Calculated properties

Ca5Si2N6 in C2/m, holes in the valence band / HSE06+SOC / Seebeck coefficient at 600 K (doping 1e+18 per cm³) 706 μV/K / Seebeck coefficient at 600 K (doping 1e+19 per cm³) 508 μV/K / Seebeck coefficient at 600 K (doping 1e+20 per cm³) 311 μV/K / Seebeck coefficient at 600 K (doping 1e+21 per cm³) 127 μV/K